Calculations on GaAs(110) with a KZnF3(110) overlayer with r2SCAN+rVV10 with HSE06 band edges yield a valence offset (film less substrate) of -5.03 eV and a conduction offset (film less substrate) of 0.0399 eV. Calculations on I4/mmm Ba2ZrO4(001) on C2/m Ga2O3(100) with r2SCAN+rVV10 with HSE06 band edges yield a valence offset (film less substrate) of 1.08 eV and a conduction offset (film less substrate) of 1.52 eV. With r2SCAN+rVV10 with HSE06 band edges, we obtain for KInTe2(211) with a CaO2(001) overlayer a valence offset (film less substrate) of -1.47 eV and a conduction offset (film less substrate) of 2.03 eV. Calculations on hexagonal CdSe(10-10) with a tetragonal GeO2(100) overlayer with r2SCAN+rVV10 with HSE06 band edges yield a valence offset (film less substrate) of -2.87 eV and a conduction offset (film less substrate) of -0.576 eV.